Formula; Symmetry; Case; Theory; Remark; Result
AlN (wurtzite), Zn content 25% and Ta content 12.5% of cation sites; -; zero stress, single Al₃₀Zn₁₂Ta₆N₄₈ SQS, monodomain state; r2SCAN; not checked against measurements; "elastic tensor component C11 317 GPa; elastic tensor component C12 132 GPa; elastic tensor component C13 110 GPa; elastic tensor component C33 282 GPa; elastic tensor component C44 90 GPa"
amorphous indium zinc oxide (1:1 In:Zn) with one O replaced by F; -; O site with Zn–O = 1.95 Å and In–O = 2.05, 2.11 Å before defect formation, EF = E_CBM, chemical potentials from ½F₂ and ½O₂; r2SCAN; "a learned potential made the glass; not checked against measurements; one site in one model"; energy of formation for charge state +1 -1.40 eV
amorphous Ga-Zn oxide (Ga:Zn = 2:1); -; "O atom (bonded to 1 Ga and 2 Zn; 3.38 Å from the defect) at an O vacancy (charge +2; the missing O was bonded to 2 Ga and 1 Zn; nearest metals Zn at 2.6 Å, Ga at 2.9 Å, Ga at 3.0 Å, Ga at 3.1 Å and Ga at 3.2 Å)"; HSE06 on r2SCAN geometries; "such values missed their lab check; a learned potential made the glass"; ¹⁷O quadrupolar coupling constant C_Q 4.89 MHz
Al-terminated θ-CuAl₂(001) with adsorbed cyclo[CCH₂CH₂CHCHCHCH₂CH]; -; -; rev-vdW-DF2; -; "q_ads (Bader) -2.58 e; ΔΦ_ads at an area of 1.46 nm² per adsorbate -0.04 eV; highest adsorbate normal-mode frequency (harmonic approximation) 3028 cm⁻¹"
H loss from CH₃CH₂CH₃* to give CH₃CH₂CH₂* and H* on the Si-terminated (10-11) facet of hexagonal-phase MoSi₂; -; -; harmonic transition-state theory on r2SCAN+rVV10//rev-vdW-DF2; the same calculation in rev-vdW-DF2 missed its lab check on barriers; "log10(k1/s⁻¹), forward step, T = 200 °C -2.6; log10(k1/s⁻¹), forward step, T = 300 °C -0.1; log10(k1/s⁻¹), forward step, T = 400 °C 1.6; log10 of the site-normalized backward rate constant in s⁻¹ at unit coverages, 300 °C -3.4; common logarithm of the reaction probability per molecule striking the surface from the gas at 300 °C -12.5"
monoclinic (P21/c) ZrO2 with Co on 3.12% of the cation sites and compensating vacancies on 1.56% of the O sites; -; stress-free, one quasi-random Zr31CoO63 cell; LDA; not checked against measurements; relative energy (polar Pca2_1 phase = 0) -41.2 meV per formula unit
C₉₆H₅₄ model of a-C:H at 36 at% H; -; one HCl molecule; PBE0-D3(BJ) on r2SCAN+rVV10 geometries; "not checked against measurements; the glass is a bond-switching model; for the intact gas, which may also react with the glass; in some cells a lower path may be missing"; "median Ea for permeation (highest transition state on the easiest route through the glass vs. the free gas, n = 5 cells) 2.15 eV; migration barrier from the lowest-energy site to the highest saddle point on the most favorable path through the glass, median across 5 simulation cells 2.34 eV"
N on O's site in amorphous In-Ga-Zn oxide (In:Ga:Zn = 5:1:6); -; Fermi level at the conduction band minimum, against ½N2 and ½O2; r2SCAN; "a learned potential made the glass; not checked against measurements, and a related check on crystals missed; a single hole may be bound too weakly"; standard deviation of the formation energy over sites, charge state 0 0.16 eV
tetragonal rutile SnO₂; -; Ta replacing Sn adjacent to Zn replacing Sn, charge -1, atom: Zn with 6 O at 2.04 to 2.30 Å, part of the defect; HSE06 ΔSCF on r2SCAN geometries; such values missed their lab check, which had only other elements; ΔEB(Zn 2p) relative to Zn_Sn (q = -2) 0.90 eV
model SiOCH: methylated a-SiO₂, 2.8 Si-CH₃ nm⁻², 1.4 OH nm⁻²; -; "reaction Ru(PhEt)(Et-chd) → Ru(PhEt)* + Et-chd (Ru(PhEt)(Et-chd) = (1-ethyl-1,4-cyclohexadiene)(ethylbenzene)ruthenium) at a full inhibitor layer of butylphosphonic acid (bound by BuPO3H2 + OH* → PC4H10O3* + H2O; 0.7 per nm²), 10 Pa gas pressure, 1.45 nm² cell"; transition-state theory on rev-vdW-DF2//r2SCAN+rVV10; "not checked against measurements; no saddle was found; one patch of a glass that a learned potential made; the products lie above the transition state; the slab may have a lower form; with estimated vibrations"; "log10 of the net rate per site in s⁻¹ at 150 °C, ignoring competing reactions -39.5; log10 of the net rate per site in s⁻¹ at 250 °C, ignoring competing reactions -31.9; log10 of the net rate per site in s⁻¹ at 350 °C, ignoring competing reactions -26.8"
gas-phase ligand-exchange reaction Ga(CH₃)₃ + SiH₂I₂ → Ga(CH₃)₂I + SiH₂ICH₃; -; -; ωB97X-D3(BJ); -; "reacting Ga-C bond length in reactant 1 1.97 Å; Mayer bond order of the reacting Ga-C bond in the first reactant 1.03; Ga partial charge in the first reactant (Hirshfeld scheme) 0.52 e; length of the reacting Si–I bond in the second reactant 2.41 Å; Si–I Mayer bond order in the second reactant (reacting bond) 1.18; Hirshfeld (stockholder) charge of silicon in the second reactant 0.24 e"
Si; -; substitutional Ga atom adjacent to a substitutional Pt atom, total spin moment of 1 μB in the 0 charge state and 0 μB in the -1 charge state; HISS; "the spin is unsure; such values missed their lab check"; "spectral width of the emission at T = 0 K (e⁻ capture, initial q = 0) 0.12 eV; emission FWHM at 0 K for hole capture in charge state -1 0.12 eV"
gas-phase dissociative ionization e⁻ + GeH2Me2 → GeHMe2 + H⁺ + 2 e⁻; -; -; ωB97M-V//ωB97X-D3(BJ); not checked against measurements; 0 K thermochemical limit for the reaction 17.04 eV
amorphous In-Ga-Zn-O (In:Ga:Zn = 4:1:1); -; "In atom (bonded to 5 O and 1 H; to 5 O without the defect; 2.07 Å from the defect) at interstitial H (charge -1; as H on metal; nearest metals Zn at 1.7 Å, In at 2.1 Å, Ga at 2.2 Å, In at 3.2 Å and In at 3.7 Å)"; r2SCAN; "such values missed their lab check, which had only other elements; a learned potential made the glass; usually not the lowest form at this charge; includes a lasting rearrangement of the glass"; "¹¹⁵In quadrupole coupling C_Q (eQV_zz/h) -430 MHz; electric field gradient asymmetry parameter 0.69"
MgO; -; C replacing O, charge +1, spin 3/2, about Oh symmetry, nucleus: Mg with 5 O at 1.98 to 2.10 Å and 1 C at 2.25 Å, 2.25 Å from the atom with the most spin, mean of 6 alike; HSE06; -; "²⁵Mg quadrupolar coupling constant CQ 0.65 MHz; spin-up minus spin-down electron count in the atom's Voronoi cell 0.045 electrons; l = 0 projected spin population in the atom's PAW sphere 0.001 electrons; local p-channel spin population (PAW-sphere projection) 0.006 electrons; d-orbital spin population in the atom's PAW sphere 0.005 electrons"
initially clean Al(111) after adsorption of 4.8 Br atoms per nm²; -; A = 0.83 nm² per surface cell; r2SCAN+rVV10; a rebuilt layer, which a real surface needn't reach; "mean Bader charge per added bromine atom bonded to 2 Al -0.83 e; mean Br-Al bond distance for added Br coordinated to 2 Al 2.525 Å"
YAl3N4; Cm; Fe on Al's site, an ordered alloy, on the 2a site with 4 N neighbours at a mean 1.96 Å; r2SCAN; -; "nearest-neighbor Fe-N distance (charge state 0) 1.98 Å; Δr(Fe) from the lattice site, q = 0 0.01 Å; nearest-neighbor Fe-N distance (charge state -1) 1.97 Å; Δr(Fe) from the lattice site, q = -1 0.48 Å"
bare W(110); -; "N atom (in H7NSi3; bonded to 3 Si, and to W of the surface) of reacted trisilylamine (split into H8NSi3 (on W) and H (on W)), coverage 0.88 per nm²"; r2SCAN on r2SCAN+rVV10 geometries; other products may be lower; "initial-state Bader charge of N (no core hole) -2.20 e; final-state Bader charge of N, including the core-hole charge -1.73 e; number of electrons gained by the adsorbate on core-hole formation from Bader analysis, which overestimates the charge transfer 0.92"
InGaZnO₄; P2/m; Se replacing O, cations ordered, O site, first shell of 1 Ga + 3 In with mean distance 2.15 Å, m_tot = 1 μB at q = +3 and 0 μB at q = +2, metastable (not lowest-energy) state at q = +2; HISS + one-dimensional multiphonon theory with HSE06 coupling; "it has rearranged away from the named sites; one charge is never the lowest (negative U); an unsure charge correction; one vibration describes it poorly; other routes probably dominate; such values missed their lab check badly, and real capture can be far faster"; direct multiphonon-emission cross section for conduction-band electron capture at 300 K, q = +3 9.4e-17 cm²
free-standing (110) slab of tetragonal (P42/nmc) ZrO₂ with 6 cation layers; -; Miller indices referred to a 3.6 × 3.6 × 5.2 Å cell, 1 HCl adsorbed per 26 Å² surface cell on each side; PBEsol on r2SCAN+rVV10 geometries; "not checked against measurements; the film left that phase as it relaxed, and what it became depends on the search"; "surface excess energy per unit area relative to the parent crystal and gaseous HCl at 0 K, averaged over both sides 0.187 J/m^2; energy with respect to the bulk monoclinic (P21/c) phase and isolated HCl at 0 K 130.2 meV per cation; average adsorption energy E_ads per HCl molecule, referenced to the clean slab (negative if favourable) -2.703 eV"
tricarbonyl(2,3-dimethylbutadiene)ruthenium adsorbed on amorphous HfO2 with 6.7 OH per nm²; -; 0.84 intact molecules per nm²; r2SCAN+rVV10; "not checked against measurements; one small patch, and a learned potential made the glass"; adsorption energy E_ads (negative = exothermic) -1.09 eV
gas-phase dissociative electron attachment e⁻ + SnCl4(SMe2) → SnCl3(SMe2)⁻ (as loosely held pieces) + Cl; -; -; r2SCAN-D4//ωB97X-D3(BJ); not checked against measurements; 0 K thermochemical limit for the reaction -0.29 eV
clean RuAl(110); -; "surface Ru atom (bonded to H, 6 Al and 4 Ru, and to S of the adsorbate; 0.2 Å above the adsorbate-free surface's top heavy atom) beside reacted MeSH (split into CH3S (on Ru) and H (on Ru)), coverage 1.00 × 10¹⁴ cm⁻²"; r2SCAN on r2SCAN+rVV10 geometries; other products may be lower; "initial-state Bader charge of Ru (no core hole) -1.27 e; final-state Bader charge of Ru, including the core-hole charge -1.21 e"
pair of neutral I and Bi atoms in vacuum; -; lowest state identified, atoms colliding head-on, vs. initial relative kinetic energy; scalar-relativistic CCSD(T); not checked against measurements; classical turning point at 300 eV 1.064 Å